[DFT (PBE)] TiSi2, (001) film, about 8 Å thick, with Hf for the outermost Ti: calculated E_gap = 0.00 eV
[DFT (PBEsol)] InN2Sc (space group #12), S incorporated on the N sublattice (next to 2 In and 4 Sc), 1-in-16 replacement: lattice parameter along the a axis = 10.81 angstrom, b = 3.267 angstrom, lattice parameter c = 5.644 angstrom, mean distance between the dopant and its 6 nearest neighbours = 2.491 angstrom, change in cell volume per atom = 3.546 %